{"formula": "a-InGaZnO4 (low density, 4.75 g/cc)", "case": "Zn atom (bonded to 4 O at 1.87 to 2.18 Å), no defects, quench #2", "xc": "LAK on r2SCAN geometries", "remark": "such values missed their lab check; a learned potential made the glass", "⁶⁷Zn quadrupole coupling C_Q (eQV_zz/h) [MHz]": 31.7}